Calculated properties

| compound | space group | method | remark | result |
|---|---|---|---|---|
| I-42d CuPN2(110) on R3m MoS2(0001) | - | r2SCAN+rVV10 with HSE06 band edges | - | valence band offset of CuPN2 with respect to MoS2 -0.117 eV; conduction band offset of CuPN2 with respect to MoS2 1.76 eV |
| SrFI on MoS2 | - | r2SCAN+rVV10 | - | adhesion energy 12.1 meV Å⁻²; d_int 3.66 angstrom; interfacial dipole shift -0.0748 eV |
| InGa2N3 | #36 | an estimate of the branch point (r2SCAN) | - | branch-point energy relative to the valence band maximum 1.71 eV |
| fcc Au(111) grown on trigonal BaMg2Bi2(0001) | - | r2SCAN+rVV10 | - | shortest film–substrate distance 2.67 angstrom; interface dipole (ID) 1.73 eV |
| B2 HoMg(110) grown on trigonal SiO2(10-10) | - | r2SCAN+rVV10 | - | shortest film–substrate distance 2.04 angstrom |
| Ni(001) bonded to B-type pentoxide-type Ta2O5(100) | - | r2SCAN+rVV10 with HSE06 band edges | - | φ_Bn 0.990 eV |
| fcc Al(100) grown on trigonal Ti2O(01-11) | - | r2SCAN+rVV10 | - | W_sep 2.64 J/m²; shortest film–substrate distance 2.33 angstrom; work function of Al minus that of Ti2O 0.743 eV |
| hexagonal Ti(0001) grown on orthorhombic ScAlO3(110) | - | r2SCAN+rVV10 | - | shortest film–substrate distance 1.92 angstrom; interface dipole (ID) 0.619 eV |
| Ag7Sn | #225 | r2SCAN+rVV10 | - | work of adhesion to Zn(0001) (r2SCAN+rVV10) 1.78 J/m²; wetting ratio with the zinc (0001) surface calculated using r2SCAN with the rVV10 van der Waals correction 1.498 |
| monoclinic ZrSe3(001) grown on cuprite Cu2O(110) | - | r2SCAN+rVV10 | - | W_sep 0.788 J/m²; shortest film–substrate distance 2.28 angstrom; interface dipole (ID) 0.222 eV |
| β-BeO2H2(011)/rhombohedral KSmS2(10-14) heterojunction | - | r2SCAN+rVV10 with HSE06 band edges | 4f levels left out | valence band offset of BeO2H2 with respect to KSmS2 -2.54 eV; conduction band offset of BeO2H2 with respect to KSmS2 1.98 eV |
| orthorhombic BaCu2Se2(101) grown on rhombohedral Bi2GeTe4(0001) | - | r2SCAN+rVV10 | - | W_sep 0.385 J/m²; shortest film–substrate distance 2.68 angstrom; interface dipole (ID) 0.119 eV |
| monolayer SnS2 stacked on monolayer MoTe2 | - | r2SCAN+rVV10 with HSE06 band edges | unreliable, as it has next to no gap | conduction band offset of SnS2 with respect to MoTe2 -1.16 eV |
| cubic Ir(100) on top of zircon-type HfSiO4(101) | - | r2SCAN+rVV10 with HSE06 band edges | this method failed a lab check: a barrier's change between two metals on one substrate | φ_Bn 4.02 eV; φ_Bp 3.27 eV |
| tetragonal Mo5Si3(101) on top of rhombohedral GeTe(11-20) | - | r2SCAN+rVV10 with HSE06 band edges | this method failed a lab check: a barrier's change between two metals on one substrate | φ_Bn 0.844 eV |
| Im-3m Nb(110) on Cm ScAl3N4(010) [wurtzite (11-20)] | - | r2SCAN+rVV10 with HSE06 band edges | this method failed a lab check: a barrier's change between two metals on one substrate | φ_Bn 1.94 eV; φ_Bp 3.10 eV |